normal spinel dimagnesium titanate was studied in PBEsol, where its magnetization M equals 0.00 Bohr magnetons per atom.
Within r2SCAN+rVV10, PbBe₄Hf₄Te₄ (space group #12) is found to have a magnetization M of 0.00 Bohr magnetons per atom.
MgHg₁₀TcTe₄S₈ (space group #1) was studied in r2SCAN+rVV10, where its magnetization M equals 0.00 Bohr magnetons per atom.
Lu₂Hf₂O₇ (lutetium hafnate) (space group #8) was studied in HSE06, where its magnetization M equals 0.00 Bohr magnetons per atom.
Within r2SCAN+D4, TaSeS₂ (space group #11) is found to have a magnetization M of 0.00 Bohr magnetons per atom.
K₃Al₁₂O₄N₁₀ (space group #121) was studied in r2SCAN+rVV10, where its magnetization M equals 0.00 Bohr magnetons per atom.
CoPtHg₈ (space group #221) was studied in r2SCAN, where its magnetization M equals 0.00 Bohr magnetons per atom.
Within r2SCAN+rVV10, Ge₂Se₃S (space group #24) is found to have a magnetization M of 0.00 Bohr magnetons per atom.
Within r2SCAN, KTlTiO₃ (space group #11) is found to have a magnetization M of 0.00 Bohr magnetons per atom.
Zr₂₁S₈ (space group #87) was studied in r2SCAN, where its magnetization M equals 0.00 Bohr magnetons per atom.
Within HSEsol, Cu₁₂Hg₆Sn₅SiTe₂₄ (space group #5) is found to have a magnetization M of 0.00 Bohr magnetons per atom.
pyroxmangite (manganese(II) metasilicate) was studied in r2SCAN+U (remark: the magnetic order is undecided), where its magnetization M equals 0.00 Bohr magnetons per atom.